a-InGaZnO4, Zn atom (bonded to 4 O; 3.61 Å from the defect) at an O vacancy holding two H (charge 0; as two H on metals; the missing O was bonded to 1 Ga and 2 Zn; nearest metals Zn at 1.5 Å, Zn at 2.7 Å, Zn at 2.8 Å, Zn at 3.5 Å and Ga at 3.5 Å) by r²SCAN (remark: such values missed their lab check; a learned potential made the glass; the structure isn't a minimum in HSE06; includes a lasting rearrangement of the glass) → ⁶⁷Zn NMR quadrupolar coupling parameter C_Q 26.0 MHz, quadrupolar asymmetry parameter ηQ 0.47
CsCl-type LuCd [Pm-3m], r2SCAN structure by GGA-PBEsol → Sharvin conductance per unit area through the (001) plane 0.587 ×10¹⁵ S/m², Sharvin conductance per unit area through the (110) plane 0.664 ×10¹⁵ S/m², Sharvin conductance per unit area through the (111) plane 0.681 ×10¹⁵ S/m²
Cl in place of one N atom 2.1 Å below the TiN(100) surface by rev-vdW-DF2 (remark: this method missed its lab check on pure metals) → substitution energy (Cl taken from gaseous HCl minus ½ H2, N returned to gaseous NH3 minus 3/2 H2) 4.97 eV, E_seg (vs. equivalent site 4.3 Å deep, negative when this site is preferred) 0.51 eV
chlorine-passivated Si(100)-2×1 surface with a single Cl on every dimer atom, surface Si atom (bonded to 4 Si; 3.2 Å below the surface's top heavy atom; one of 8 alike) by r²SCAN+rVV10 → shortest Si–Si bond 2.35 angstrom, longest Si–Si bond length 2.37 angstrom